Computed values

- LaScAl2O6 (space group R32): PBE mean electron mass 2.11 m_e
- beta-TaNO (space group P21/c): LDA mean electron mass 0.77 m_e
- K2TaNbO6 (space group P4mm): WC mean electron mass 0.41 m_e
- gahnite (ZnAl2O4): PBEsol mean electron mass 0.33 m_e
- Ga2AlP3 (space group P3m1): PBE mean electron mass 0.39 m_e
- HfSi7C8 (space group P3m1): GFN1-xTB (tight binding) mean electron mass 4.94 m_e
- SnCdO2 (space group P4mm), on the lattice of SnZnO2: PBE+D3(BJ) mean electron mass 0.34 m_e
- 3R-WS2 (space group R3m): GFN1-xTB (tight binding) (remark: doubtful) mean electron mass 0.88 m_e
- Sn3SSe5 (space group P3m1), -1.5% uniaxial strain along [0001]: PBE+D3(BJ) mean electron mass 0.26 m_e
- ScAlN2 (space group Cm): r2SCAN mean electron mass 1.12 m_e
- KScSn2O6 (space group Amm2): r2SCAN mean electron mass 0.26 m_e
- ZrSiC2 (space group R3m), at 5 GPa: PBEsol mean electron mass 0.72 m_e
- SrAl2TiO6 (space group R32): r2SCAN mean electron mass 1.52 m_e
- HfZrSnO6 (space group P3m1): PW91 mean electron mass 0.70 m_e
- InGaAl2O6 (space group Cm), +1% uniaxial strain along [100], other dimensions held: PBE mean electron mass 0.30 m_e
- bütschliite K2CaC2O6, +4.5% uniaxial strain along [1-100]: PBEsol mean electron mass 0.85 m_e
- YSc2Ga2N5 (space group Imm2), on the lattice of YSc2In2N5: PBEsol mean electron mass 0.15 m_e
- Ga4AlAs5 (space group Cm), -2% uniaxial strain along [010]: PBE mean electron mass 0.03 m_e
- MgTe (space group P63mc): WC mean electron mass 0.17 m_e
- CdZnTe2 (space group P3m1): TPSS mean electron mass 0.10 m_e
- K2Sn2AsSb (space group P3m1), +2% uniaxial strain along [1-100], other dimensions held: LDA (remark: doubtful: the gap is so narrow that the bands may be inverted) mean electron mass 0.24 m_e
- MgCdZn2Se4 (space group Pm): PBE mean electron mass 0.11 m_e
- Na4MoWO8 (space group F-43m), -1.2% uniaxial strain along [110]: optB88-vdW (remark: doubtful) mean electron mass 7.51 m_e
- β-Zn2V2O7, at 3 GPa: GLLB-SC mean electron mass 1.71 m_e
- GeSi3O8 (space group Cmmm), +1.5% biaxial strain in the (001) plane: PBE mean electron mass 0.40 m_e
- α-MoO3 (space group Pnma), +1.8% shear strain between [010] and [100]: rev-vdW-DF2 mean electron mass 0.94 m_e
- Zn5S4Te (space group I-4m2), +0.5% biaxial strain in the (001) plane: PBEsol mean electron mass 0.14 m_e
- YZnGaO4 (space group R3m), +0.8% biaxial strain in the (10-10) plane: BLYP mean electron mass 0.36 m_e
- BrF3 (space group Cmc21): LDA mean electron mass 1.36 m_e
- BiNbO4 (space group Pnna), +3% shear strain between [100] and [010]: r2SCAN (remark: doubtful) mean electron mass 1.09 m_e
- ZnSiSe3 (space group Cm), at 0.5 GPa: optB88-vdW (remark: doubtful) mean electron mass 1.03 m_e
- Be2ZnCdO4 (space group Pm), -1.5% uniaxial strain along [100]: PBE mean electron mass 0.31 m_e